DFT results

At the HSE06 level, tetragonal (P42/nmc) ZrO2 with Ca on 3.12% of the cation sites and Nb on 6.25% of the cation sites (stress-free, one quasi-random Zr29Nb2CaO64 cell) (remark: the same calculation in r2SCAN+rVV10 missed its lab check) shows a mean static dielectric constant at fixed strain of 48.9, a smallest eigenvalue of the static ε$_{r}$ tensor at zero strain change of 20.1, an intermediate principal value of the clamped static dielectric tensor of 59.0 and a maximum principal static dielectric constant, strain-clamped of 67.6. At the r2SCAN level, Li on Zn's site next to a vacancy of O in InGaZnO4 (P2/m) (Ga and Zn ordered in rows, charge +1, on the O site with 1 Zn at 1.98 Å and 3 In at 2.15 to 2.17 Å) (remark: such values missed their lab check, which had only other elements) shows an initial-state shift in Ga 2p core-electron binding energy (ΔCEBE) from its perfect-crystal value, for a single atom 4.1 Å from the defect center of 0.39 eV. At the HSE06 level, a C–Sn defect pair ($\mathrm{C_{O}}$–$\mathrm{Sn_{Si}}$) in alpha-quartz silica (charge -1, spin 1/2, about C1 symmetry, nucleus: C with 1 Si at 1.78 Å and 1 Sn at 2.02 Å, part of the defect and with the most spin) shows an A(¹³C) principal value (smallest in magnitude) of -11.2 MHz, a ¹³C hyperfine principal value A$_{2}$ (intermediate in magnitude) of -13.1 MHz, a largest-magnitude principal component of the carbon-13 HFC tensor of 187 MHz and a core contribution to A$_{iso}$(¹³C) of -76.0 MHz. According to LAK + Boltzmann transport with a constant relaxation time, In3S4 (Fd-3m) (r2SCAN structure) (remark: the same calculation in r2SCAN missed its lab check on Hall coefficients for a constant mean free path) has an ordinary R$_{H}$ (295 K, B → 0) of -8.71 ×10⁻¹⁰ m³/C. At the rev-vdW-DF2 level, the reaction Al(N(CH3)2)2F* → Al(N(CH3)2)F* + N(CH3)2* on Al-terminated Al3Ta(110) (remark: this method missed its lab check) shows an activation barrier relative to the adsorbed reactant of 0.99 eV and an energy of the activated complex relative to the reactant in the gas phase of -2.11 eV. According to PBEsol on r2SCAN geometries, a Na dopant on a Mo site in molybdenum disilicide (I4/mmm, tetragonal) (element-rich limits at μ$_{i}$ = μ$_{i}$(pure element) or where a vacancy formation energy reaches zero, other compounds neglected) (remark: not checked against measurements; may not be converged with the cell's size) has a solution energy of Na under Mo-rich conditions, relative to bulk Na of 4.80 eV and a solution energy of Na under Si-rich conditions, relative to bulk Na of 3.00 eV. According to HSE06, a Cu dopant on a Hf site in HZO (Pc, monoclinic) (spin magnetic moments of 4 and 3 μB in charge states +1 and 0, respectively) (remark: one charge is never the lowest (negative U); the same atoms are lower as another defect; the spin is unsure; the host also self-traps holes; from an extrapolated curve; such barriers missed their lab check, and real ones can be far lower) has a classical barrier to hole trapping by the defect in charge state 0, from configuration-coordinate curves of 0.05 eV and a Marcus activation energy for hole capture by the defect in charge state 0 of 0.05 eV. According to LAK on r2SCAN geometries, an In atom (bonded to 5 O; to 6 O without the defect; 2.51 Å from the defect) at an O vacancy (charge +2; the missing O was bonded to 2 In and 2 Ga; nearest metals In at 2.2 Å, Ga at 2.4 Å, In at 2.5 Å, Ga at 2.6 Å and Ga at 3.4 Å) in amorphous oxide of In and Ga in the atomic ratio 3:1 (remark: such values missed their lab check, which had only other elements; a learned potential made the glass; includes a lasting rearrangement of the glass) has a quadrupole coupling constant C_Q of ¹¹⁵In of 297 MHz.